Simulation summary

Compound  Symmetry  Case  Method  Result
Ga$_5$P$_2$As$_3$  Imm2  -  PBEsol  distance from Ga to its farthest first-shell neighbor 2.449 Å
In$_3$GaSe$_4$  Cmmm  ε_[001] = +3%, uniaxial  r²SCAN  distance from Ga to its farthest first-shell neighbor 2.978 Å; ⟨ε$_⊥$⟩ -1.125 %
monoclinic GaAlO$_3$  -  biaxial ε$_∥$ = -0.75%, (001) plane  PBEsol  distance from Ga to its farthest first-shell neighbor 2.059 Å
Ga$_3$Nb$_3$N$_8$  Pm  biaxial ε$_∥$ = -1%, (100) plane  PBE  distance from Ga to its farthest first-shell neighbor 2.015 Å; strain perpendicular to the (100) plane 0.957 %